compound, symmetry, case, theory, result
NiAs-type scandium monotelluride, -, -, rev-vdW-DF2, density of states within about 0.2 eV of the Fermi energy 0.837 states/eV per atom; average electron speed at the Fermi level 2.906 10⁵ m/s
tetragonal Ta4Pt5Pd, P4/mmm, +1.5% [100] uniaxial strain, r2SCAN+rVV10, density of states within about 0.2 eV of the Fermi energy 0.609 states/eV per atom; uniaxial normal stress (compression negative) 4.648 GPa
tetragonal CuPtNiGa, P4/nmm, -, DFT (r2SCAN), density of states within about 0.2 eV of the Fermi energy 0.387 states/eV per atom
trigonal Al3As2Se, P-3m1, -, DFT-PBEsol, density of states within about 0.2 eV of the Fermi energy 0.166 states/eV per atom